Simulation summary

| Compound | Symmetry | Case | Theory | Remark | Result |
|---|---|---|---|---|---|
| MgFeCr3AlO8 | No. 160 | - | GGA-PBEsol | not the ground state | DOS near EF (about ±0.4 eV) 0.232 states/eV per atom; spin polarisation near the Fermi level -77.47 %; maximum site-projected spin moment 3.317 μ_B |
| CoAl6Si2 | P31m | neutral Al vacancy (12-fold site), 27-atom cell | SCAN+rVV10 | - | DOS near EF (about ±0.4 eV) 0.310 states/eV per atom |
| UNi2As2 (uranium nickel arsenide) | No. 67 | Zn_Ni center (5-fold site), 1 out of 12 | r²SCAN | - | DOS near EF (about ±0.4 eV) 0.773 states/eV per atom; spin polarisation near the Fermi level 48.37 %; total magnetization of the cell 15.91 μ_B; maximum site-projected spin moment 2.518 μ_B |
| intermetallic SrMg6Al2 | No. 123 | Y_Sr center, 1 out of 4 | GGA-PBEsol | - | DOS near EF (about ±0.4 eV) 0.433 states/eV per atom |
| Sr2Zn4In3Ge (strontium zinc indium germanide) | No. 21 | Pb_In center (4-fold site), 1 out of 9 | EV93 | - | DOS near EF (about ±0.4 eV) 0.370 states/eV per atom |
| intermetallic SrLa2Ag2Al7 | No. 12 | neutral Va_Ag center, 36-site supercell | GGA-PBEsol | - | DOS near EF (about ±0.4 eV) 0.472 states/eV per atom |
| intermetallic Sc4Rh2NiGa | No. 166 | Y_Sc center (next to 1 Ga, 3 Ni, 4 Rh and 6 Sc), 1 out of 16 | HSE06 | - | DOS near EF (about ±0.4 eV) 0.448 states/eV per atom |
| CoNiCu2 | P3m1 | - | r2SCAN+rVV10 | - | DOS near EF (about ±0.4 eV) 0.626 states/eV per atom; spin polarisation near the Fermi level -44.11 %; maximum site-projected spin moment 1.890 μ_B |
| intermetallic MnFe6Ga | No. 187 | - | GGA-PBEsol | doubtful | DOS near EF (about ±0.4 eV) 1.022 states/eV per atom; spin polarisation near the Fermi level 2.04 %; VRH shear modulus G 107.2 GPa; Young's modulus E in the Hill approximation 269.4 GPa; C11 319.7 GPa; C12 117.5 GPa |
| La2PtCu3Al4 | P-4m2 | Si substituting for Al (site 2 of 3), 1 in 16 | r2SCAN+SOC | - | DOS near EF (about ±0.4 eV) 0.571 states/eV per atom |
| intermetallic Fe2RhAu | No. 123 | Ag_Au center, 1 out of 8 | GGA-PBEsol | - | DOS near EF (about ±0.4 eV) 0.833 states/eV per atom; spin polarisation near the Fermi level -31.71 %; total magnetization of the cell 52.75 μ_B; maximum site-projected spin moment 2.921 μ_B |
| Ag2CuTiS4 (silver copper titanium sulfide) | No. 121 | Sc_Ti center, 1 out of 4 | r²SCAN | - | DOS near EF (about ±0.4 eV) 0.622 states/eV per atom |
| ZrTiTa2N4 (zirconium titanium tantalum nitride) | No. 25 | Pb_Ti center, 1 out of 4 | optB88-vdW | - | DOS near EF (about ±0.4 eV) 0.368 states/eV per atom |
| MnFe3N4 (manganese iron nitride) | No. 121 | - | r2SCAN+rVV10 | - | DOS near EF (about ±0.4 eV) 0.712 states/eV per atom |
| YB6 (yttrium hexaboride) | No. 221 | In_Y center, 1 out of 8 | HSE06 | - | DOS near EF (about ±0.4 eV) 0.096 states/eV per atom |
| Pd2Pt2Ni4Si3Ge | No. 6 | - | GGA-PBEsol | - | DOS near EF (about ±0.4 eV) 0.212 states/eV per atom; E_mix (ref. PdPtNi2Ge2 and PdPtNi2Si2, both P21/m) 0.723 meV per atom |
| LiSr3IrO6 (lithium strontium iridium oxide) | No. 167 | Na_Sr center, 1 out of 12 | r²SCAN | doubtful: the cells may differ in a second way, such as a distortion that only some of them made, so their differences needn't come from the stated change | DOS near EF (about ±0.4 eV) 0.267 states/eV per atom; spin polarisation near the Fermi level -93.60 % |
| D022 titanium trialuminide | No. 139 | Pt_Al center (site 2 of 2), 1 out of 27 | vdW-DF3-opt1 | - | DOS near EF (about ±0.4 eV) 0.541 states/eV per atom |
| Ta4GaC3 | P63/mmc | Si substituting for Ga, 25% Si | BEEF-vdW | - | DOS near EF (about ±0.4 eV) 0.325 states/eV per atom |
| DyAl3C3 (dysprosium aluminum carbide) | No. 194 | - | GGA-PBEsol | - | DOS near EF (about ±0.4 eV) 0.650 states/eV per atom; spin polarisation near the Fermi level -91.36 %; maximum site-projected spin moment 4.835 μ_B |
| intermetallic Ta3Mo5 | No. 123 | neutral Ta_Mo center (next to 8 Mo), 32-site supercell | r2SCAN+SOC | - | DOS near EF (about ±0.4 eV) 0.573 states/eV per atom |
| Hf4PdCu | P4/mmm | - | GGA-PBEsol | - | DOS near EF (about ±0.4 eV) 0.635 states/eV per atom |
| intermetallic CaLa3Bi4 | No. 221 | Y_La center, 1 out of 12 | GGA-PBEsol | - | DOS near EF (about ±0.4 eV) 0.688 states/eV per atom |
| NaBa3P (sodium barium phosphide) | No. 194 | - | rev-vdW-DF2 | - | DOS near EF (about ±0.4 eV) 1.081 states/eV per atom |